Simulation summary

Task: estimate the r2SCAN+rVV10 with HSE06 band edges result for a cubic TiIr₃(110)/tetragonal CuGaSe₂(110) Schottky contact (remark: this method failed a lab check: a barrier's change between two metals on one substrate).
Answer: n-type Schottky barrier height 0.508 eV and p-type Schottky barrier height 0.856 eV